Crystal & Symmetry & System & Functional & Remark & Effective carrier density derived from the magnitude of the averaged Hall coefficient at 295 K [×10²² cm⁻³] & Hall mobility at 295 K normalized to a 1 nm mean free path [cm²/Vs] \\
\hline
Li3Pd & Fm-3m, cubic & geometry optimized at the r²SCAN level & r2SCAN + Boltzmann transport with a constant mean free path & this method missed its lab check & 2.33 & 2.05 \\
Ca5Au4 & P2_1/c, monoclinic & after r2SCAN structural relaxation, unit cell with c < a < b & LAK + Boltzmann transport with a constant mean free path & the same calculation in r2SCAN missed its lab check & 2.82 & 0.858 \\